DFT results

[the Bethe-Salpeter equation (on r2SCAN's bands, from G0W0's gap)] NH₄Na₂Tl₃Be₂InAlF₁₄ (space group P1), gap: G0W0: computed photon energy of the first bright exciton (counted from G0W0's gap) = 5.83 eV
[the Bethe-Salpeter equation (on r2SCAN's bands, from G0W0's gap)] Rb₇Na₃Er₄(IO₃)F₂₁ (space group R3m) (remark: 4f levels left out): computed photon energy of the first bright exciton (counted from G0W0's gap) = 6.08 eV
[the Bethe-Salpeter equation (on r2SCAN's bands, from G0W0's gap)] InPF6 (space group R-3), gap: G0W0: computed photon energy of the first bright exciton (counted from G0W0's gap) = 7.16 eV
[the Bethe-Salpeter equation (on r2SCAN's bands, from G0W0's gap)] AlH₂SICl₂ (space group P2₁), gap: G0W0: computed photon energy of the first bright exciton (counted from G0W0's gap) = 5.97 eV
[the Bethe-Salpeter equation (on r2SCAN's bands, from G0W0's gap)] BaWS₄ (space group I4₁/a): computed photon energy of the first bright exciton (counted from G0W0's gap) = 2.42 eV
[the Bethe-Salpeter equation (on r2SCAN's bands, from G0W0's gap)] Rb₂ErGaF₆ (space group Fm3̄m), gap: G0W0 (remark: 4f levels left out): computed photon energy of the first bright exciton (counted from G0W0's gap) = 5.81 eV
[the Bethe-Salpeter equation (on r2SCAN's bands, from G0W0's gap)] BaTeF₆ (space group P2₁2₁2₁), gap: G0W0: computed photon energy of the first bright exciton (counted from G0W0's gap) = 6.36 eV